Simulation summary

When V_O+H+F near the interface of amorphous Al2O3 on amorphous SiO2 (d_int = 1.2 Å (in a-Al2O3, from interface #1)) is calculated with HISS (remark: one site in one model; includes a wider rearrangement of the stack; not checked against measurements), the binding energy (positive if bound) relative to a free H atom and a free F atom (charge 0 before and after) is 10.41 eV and the binding energy (positive if bound) relative to a free H atom and a free F atom (Fermi level at the CBM of amorphous Al2O3) is 10.41 eV.